Computed values

## N vacancy with added F near the Al2O3/GaN(0001) interface, depth 0.9 Å in the GaN, N-polar (000-1) face against Al2O3, interface 2
r2SCAN meta-GGA results
remark: one site in one model; shallow levels aren't counted
stable charge with the Fermi level at the VBM of GaN: 2 e
stable charge with the Fermi level at the CBM of GaN: 0.00 e

## an N vacancy with added 2 H near the interface of Si3N4 on the polar faces of GaN, 5.1 Å into the amorphous Si3N4 from interface 1, the Ga face, (0001), of GaN against Si3N4
r2SCAN meta-GGA results
remark: one site in one model; shallow levels aren't counted; the passivant doesn't stay bonded at the defect; includes a wider rearrangement of the stack
stable charge with the Fermi level at the VBM of GaN: 3 e
stable charge with the Fermi level at the CBM of GaN: 1 e

## an N vacancy near the interface of SiO2 on GaN(1-100), 3.3 Å into the GaN from interface 1, at a site bonded to 4 Ga
HISS results
remark: one site in one model; shallow levels aren't counted
stable charge with the Fermi level at the VBM of GaN: 3 e
stable charge with the Fermi level at the CBM of GaN: -1 e